Calculated properties

crystal; symmetry; case; functional; remark; result
Ag5In; R3m; point defect Hg_In, sublattice concentration 1/4; PBEsol; doubtful; N(E) within ~0.4 eV of E_F 0.270 states/eV per atom
RuIr2Co2; -; (0001) film, about 10 Å thick (on the ordered crystal's own axes); PBEsol+SOC; -; "N(E) within ~0.2 eV of E_F 1.487 states/eV per atom; largest atomic spin magnetic moment 1.195 Bohr magnetons; maximum absolute m_orb over all atomic sites 0.067 Bohr magnetons"
UCuPO; P4/nmm; -; LDA+U; -; magnetization M 0.50 Bohr magnetons per atom
CoNi3; P-6m2; neutral point defect V_Ni (next to 12 Ni), calculated in a cell of 36 atoms; r2SCAN; -; "average outward displacement of the defect's nearest neighbors -0.026 Å; largest displacement of a host atom 0.032 Å"
ordered Ta0.25Nb0.75S2; Immm; -; PET-OMAD-S (machine-learned potential); -; atomic volume 19.6 Å3/atom
Ni3PdTi4; Cm; -; PBEsol; -; "mean separation ⟨d⟩ between nickel and its 11 closest neighbors 2.635 Å; mean separation ⟨d⟩ between palladium and its 11 closest neighbors 2.647 Å"
ordered Ti2CS0.5Se0.5; P-6m2; (11-20) surface, 6.4 Å slab; HSE06; -; N(E) within ~0.2 eV of E_F 0.280 states/eV per atom
Mg4NbSbAs6; Cm; -; PBEsol; -; "R(589 nm) 37.47 %; index of refraction at 589 nm 3.496; imaginary refractive index (589 nm) 1.466; index of refraction at 193 nm 1.357; imaginary refractive index (193 nm) 2.074"